{"formula": "Sc₂MgAl", "sg": "Fm-3m, #225", "xc": "r2SCAN", "R(450 nm) [%]": 53, "R(550 nm) [%]": 59, "R(633 nm) [%]": 57, "R(650 nm) [%]": 58}
{"formula": "LaMg₁₂", "sg": "I4/mmm, #139", "xc": "r2SCAN", "R(450 nm) [%]": 75, "R(550 nm) [%]": 75, "R(633 nm) [%]": 80, "R(650 nm) [%]": 79}
{"formula": "ZrNbSe₄", "sg": "C2/m, #12", "xc": "r²SCAN+rVV10", "R(450 nm) [%]": 24, "R(550 nm) [%]": 34, "R(633 nm) [%]": 39, "R(650 nm) [%]": 40}
{"formula": "YNi₂Sn", "sg": "P6₃/mmc, #194", "xc": "r2SCAN", "R(450 nm) [%]": 37, "R(550 nm) [%]": 46, "R(633 nm) [%]": 52, "R(650 nm) [%]": 53}
{"formula": "Sc₂VC₂", "sg": "C2/c, #15", "xc": "r2SCAN", "R(450 nm) [%]": 41, "R(550 nm) [%]": 36, "R(633 nm) [%]": 33, "R(650 nm) [%]": 33}
{"formula": "GdMgPt", "sg": "P-62m", "xc": "r2SCAN", "R(450 nm) [%]": 47, "R(550 nm) [%]": 58, "R(633 nm) [%]": 58, "R(650 nm) [%]": 56}
{"formula": "PrIr₂B₂", "sg": "Fddd, #70", "xc": "r2SCAN", "R(450 nm) [%]": 44, "R(550 nm) [%]": 38, "R(633 nm) [%]": 36, "R(650 nm) [%]": 36}
{"formula": "SrNiPt₂Ga₄", "sg": "R-3m, #166", "xc": "r2SCAN", "R(450 nm) [%]": 46, "R(550 nm) [%]": 53, "R(633 nm) [%]": 56, "R(650 nm) [%]": 57}